DFT results

According to r²SCAN, N substituting for O (4-fold site) in BaCaCuBiO5 in P4mm (1 in 20) (remark: doubtful) has a total magnetic moment per cell of 0.655 μ_B and a largest local magnetic moment (spin contribution) of 0.121 μ_B.

At the GGA-PBEsol level, a neutral O interstitial in FrLiWO4 in I-4 (28-atom cell) (remark: doubtful: the cell isn't fully relaxed) shows a total magnetic moment per cell of 1.999 μ_B and a largest local magnetic moment (spin contribution) of 1.384 μ_B.

At the GGA-PBEsol level, a P_O center (site 2 of 4) in orthorhombic Ga2 Ge1 O5 in Pnnm (1-in-20 replacement) shows a total magnetic moment per cell of 1 μ_B and a largest local magnetic moment (spin contribution) of 0.376 μ_B.

At the TASK level, Nb substituting for Zn in wurtzite ZnTe in P63mc (1 in 18) shows a total magnetic moment per cell of 3 μ_B and a largest local magnetic moment (spin contribution) of 2.006 μ_B.

At the r²SCAN level, a neutral Cu_i center in triclinic As2 Cu1 Fe2 H2 O10 in P-1 (34-site supercell) (remark: not the ground state) shows a total magnetic moment per cell of 21 μ_B and a largest local magnetic moment (spin contribution) of 3.976 μ_B.

At the AM05 level, Hf substituting for Cd in zinc-blende CdS in F-43m (1 in 16) (remark: doubtful: the moment doesn't fit the electron count, so bands are partly filled on this k-mesh) shows a total magnetic moment per cell of 0.953 μ_B and a largest local magnetic moment (spin contribution) of 0.424 μ_B.

At the SOGGA level, a neutral Cu_U center in cubic Cu5 U1 in F-43m (24-site supercell) (remark: doubtful: the cells may be in different spin or electronic states, so their differences needn't come from the stated change) shows a total magnetic moment per cell of 0.001 μ_B.

At the r2SCAN+rVV10 level, a Pb_In center in rhombohedral IGZO in R3m (1-in-4 replacement) (remark: doubtful: the k-mesh, or the interpolation on it, may be too coarse) shows a total magnetic moment per cell of 0.125 μ_B and a largest local magnetic moment (spin contribution) of 0.026 μ_B.